Simulation summary

MGGAC gives tetragonal BaLaCoO4 (I4mm) a net magnetization of 0.45 μB/atom. DFT (r2SCAN) gives rhombohedral V3Co4Zn (R-3m) (constrained to the Ti3Co4Zn lattice) a net magnetization of 0.62 μB/atom. hybrid DFT (HSE06) gives monoclinic Ni5Pd3Ag2 (C2) (remark: doubtful: the cell isn't fully relaxed) a net magnetization of 0.51 μB/atom. r2SCAN+SOC gives cubic MnNi2 (Fd-3m) (remark: not the ground state) a net magnetization of 1.73 μB/atom.